{"formula": "ZrO2 in the tetragonal P42/nmc phase with 6.25% tin substitution on the cation sublattice", "case": "unstressed, disorder represented by a single Zr30Sn2O64 quasirandom cell", "xc": "hybrid DFT (HSE06)", "remark": "not checked against measurements", "one third of the trace of the optical dielectric tensor": 4.70}
{"formula": "tetragonal (P42/nmc) Hf0.5Zr0.5O2 with Ca on 3.12% of the cation sites and compensating vacancies on 1.56% of the O sites", "case": "stress-free, one quasi-random Zr16Hf15CaO63 cell", "xc": "DFT (r2SCAN)", "remark": "not checked against measurements", "one third of the trace of the optical dielectric tensor": 4.85}
{"formula": "P42/nmc-phase ZrO2 whose cation sites are 3.12% Sr and whose O sites are 1.56% vacant, the vacancies compensating the dopant", "case": "εxx = εyy = -1% referred to the polar phase's (001) plane, this phase's own lowest-energy orientation, one SQS realization, Zr31SrO63", "xc": "DFT (r2SCAN)", "remark": "not checked against measurements", "one third of the trace of the optical dielectric tensor": 5.01}
{"formula": "vacancy-compensated N-doped tetragonal HfO2 (P42/nmc), with N on 3.12% of anion sites and vacancies on 1.56% of O sites", "case": "in its most stable orientation for a coherent match to the (111) plane of the polar polymorph under -2% biaxial strain, Hf32O61N2 supercell", "xc": "DFT-PBEsol", "remark": "not checked against measurements; the tetragonal cell is distorted, and is tetragonal only on average", "one third of the trace of the optical dielectric tensor": 5.19}
{"formula": "tetragonal P42/nmc ZrO2 co-doped with Y on 3.12% of cation sites and F on 1.56% of anion sites", "case": "unstressed, disorder represented by a single Zr31YO63F quasirandom cell", "xc": "hybrid DFT (HSE06)", "remark": "not checked against measurements", "one third of the trace of the optical dielectric tensor": 4.68}
{"formula": "polar orthorhombic (Pca21) Hf0.5Zr0.5O2 with S on 6.25% of the anion sites", "case": "unstressed, disorder represented by a single Hf16Zr16O60S4 quasirandom cell", "xc": "DFT (r2SCAN)", "remark": "not checked against measurements", "one third of the trace of the optical dielectric tensor": 5.29}
{"formula": "tetragonal (P42/nmc) HfO2 with Ce on 6.25% of the cation sites", "case": "clamped to the polar phase's (111) plane at -2% biaxial strain, in its own lowest orientation, one quasi-random Hf30Ce2O64 cell", "xc": "DFT (r2SCAN)", "remark": "not checked against measurements; the tetragonal cell is distorted, and is tetragonal only on average", "one third of the trace of the optical dielectric tensor": 4.73}
{"formula": "Hf0.5Zr0.5O2:(Al,F) in the polar Pca2₁ phase, 12.5% cation-site Al and 6.25% anion-site F", "case": "unstressed, disorder represented by a single Hf14Zr14Al4O60F4 quasirandom cell", "xc": "DFT (LDA)", "remark": "not checked against measurements; a more distorted form of the stress-free polar phase is lower", "one third of the trace of the optical dielectric tensor": 4.97}
{"formula": "In+Ta co-substituted Hf0.5Zr0.5O2 with the tetragonal P42/nmc structure (cation-site fractions: 3.12% In, 3.12% Ta)", "case": "unstressed, disorder represented by a single Hf15Zr15InTaO64 quasirandom cell", "xc": "DFT (r2SCAN)", "remark": "not checked against measurements; the cell is held, and may deform if free", "one third of the trace of the optical dielectric tensor": 4.91}
{"formula": "P21/c Hf0.5Zr0.5O2 co-doped with 6.25% Ta on the cation sublattice and 3.12% N on the anion sublattice", "case": "unstressed, disorder represented by a single Hf15Zr15Ta2O62N2 quasirandom cell", "xc": "DFT (r2SCAN)", "remark": "not checked against measurements", "one third of the trace of the optical dielectric tensor": 4.85}
{"formula": "tetragonal P42/nmc Hf0.5Zr0.5O2 co-doped with Ta on 3.12% of cation sites and N on 1.56% of anion sites", "case": "unstressed, disorder represented by a single Zr16Hf15TaO63N quasirandom cell", "xc": "hybrid DFT (HSE06)", "remark": "not checked against measurements", "one third of the trace of the optical dielectric tensor": 4.66}
{"formula": "Zr-substituted HfO2 (monoclinic, P21/c) with a Zr cation fraction of 50%", "case": "unstressed, disorder represented by a single Hf16Zr16O64 quasirandom cell", "xc": "hybrid DFT (HSE06)", "remark": "not checked against measurements", "one third of the trace of the optical dielectric tensor": 4.39}
{"formula": "m-phase ZrO2 (P21/c) containing yttrium at 3.12% and tantalum at 3.12% of all cations", "case": "unstressed, disorder represented by a single Zr30YTaO64 quasirandom cell", "xc": "DFT-PBEsol", "remark": "not checked against measurements", "one third of the trace of the optical dielectric tensor": 5.30}
{"formula": "monoclinic (P21/c) HfO2 with Gd on 3.12% of the cation sites, Sc on 3.12% of the cation sites and compensating vacancies on 1.56% of the O sites", "case": "stress-free, one quasi-random Hf30GdScO63 cell", "xc": "DFT-PBEsol", "remark": "not checked against measurements", "one third of the trace of the optical dielectric tensor": 4.90}
{"formula": "tetragonal (P42/nmc) HfO2 with uncompensated vacancies on 4.69% of the O sites", "case": "stress-free, Hf32O61 cell", "xc": "DFT (LDA)", "remark": "not checked against measurements; the cell is held, and may deform if free", "one third of the trace of the optical dielectric tensor": 5.89}
{"formula": "Cr-doped monoclinic HfO2 (P21/c) with Cr on 18.8% of cation sites and charge-compensating vacancies on 4.69% of O sites", "case": "unstressed, disorder represented by a single Hf26Cr6O61 quasirandom cell", "xc": "DFT (LDA)", "remark": "not checked against measurements; the gap is narrow, which makes responses unsure", "one third of the trace of the optical dielectric tensor": 5.55}